First-principles data

formula & method & vertical distance across the interface [Å] \\
\hline
film of Al (111) on fluorite-structured CaF2 (111) & r2SCAN+rVV10 & 2.32 \\
film of Au (001) on rhombohedral perovskite-structured LaAlO3 (11−20) & r2SCAN+rVV10 & 2.01 \\